According to HSE06 hybrid DFT, Mo substituting for Pd in L12 PdCu3 [Pm-3m] (25% Mo) has a density of states within about 0.4 eV of the Fermi level of 0.378 states/eV per atom.
According to HSE06 hybrid DFT, P substituting for S (3-fold site) in LiMn3S4F2 [P-3m1] (1 in 12) has a density of states within about 0.4 eV of the Fermi level of 0.209 states/eV per atom, a spin polarisation near the Fermi level of 91.15 %, a net spin moment of the cell of 35.06 μB and a largest spin moment on one atom of 4.296 μB.
According to HSE06 hybrid DFT, tetragonal InTi2 [I4/mmm, #139] has a density of states within about 0.4 eV of the Fermi level of 0.575 states/eV per atom.
At the TASK level, YNi2GeP [I4mm] shows a density of states within about 0.4 eV of the Fermi level of 0.470 states/eV per atom.
At the MS-PBEl level, a neutral Sr-on-La antisite (Sr_La) in tetragonal LaSrGe4 [I-4m2, #119] (30-atom simulation cell) shows a density of states within about 0.4 eV of the Fermi level of 0.332 states/eV per atom.
According to rev-vdW-DF2, a neutral Sc-site vacancy (V_Sc) in tetragonal Al4ScY5 [P4/mmm, #123] (40-atom simulation cell) has a density of states within about 0.4 eV of the Fermi level of 0.777 states/eV per atom.
According to DFT (PBEsol), N incorporated on the O sublattice (N_O) (4-fold site) in rhombohedral PuSrO4 [R-3m, #166] (1 out of 16) (remark: doubtful) has a density of states within about 0.4 eV of the Fermi level of 0.618 states/eV per atom and a spin polarisation near the Fermi level of 99.82 %.
At the DFT-LDA level, neutral Li at an interstitial site (Li_i) in rhombohedral GaB4P5 [R3m, #160] (30-atom simulation cell) shows a density of states within about 0.4 eV of the Fermi level of 0.144 states/eV per atom.
According to DFT (PBEsol), Gd incorporated on the Y sublattice (Gd_Y) in cubic YB6 [Pm-3m, #221] (1 out of 8) has a density of states within about 0.4 eV of the Fermi level of 0.186 states/eV per atom, a spin polarisation near the Fermi level of -36.11 %, a net spin moment of the cell of 6.831 μB and a largest spin moment on one atom of 6.770 μB.
According to rMS-RPBEl, a neutral Au-on-Ag antisite (site 1 of 2) in PdAuAg6 [P-6m2] (24-atom cell) has a density of states within about 0.4 eV of the Fermi level of 0.284 states/eV per atom.
According to r2SCAN meta-GGA, orthorhombic GaIr4Mn3 [Pmmm, #47] has a density of states within about 0.4 eV of the Fermi level of 0.738 states/eV per atom, a spin polarisation near the Fermi level of 26.74 % and a largest spin moment on one atom of 3.434 μB.
According to DFT (PBEsol), tetragonal LuB2C2 [P4/mbm, #127] has a density of states within about 0.4 eV of the Fermi level of 0.149 states/eV per atom.